When a normal near-interface C-C bond in model 4 of the polar-face SiO$_2$/4H-SiC stack (1.1 Å into the 4H-SiC from interface 1, the Si face, (0001), of 4H-SiC against SiO2, total charge 0, reaction: C-C + HCl → C-Cl + H-C) is calculated with HSE06 (remark: one path at one site in one model; not checked against measurements), the initial-state energy relative to the isolated neutral site and gas-phase HCl is 1.23 eV and the formation energy of the final state from the neutral site and gas-phase HCl is 5.46 eV.